DFT results

formula; symmetry; method; remark; E_mix (ref. ThCoSn and ThCoPb, both P-62m) [meV per atom]
Th3Co3Sn2Pb; No. 38; AM05; doubtful: it includes the strain energy of another functional's geometry; -2.568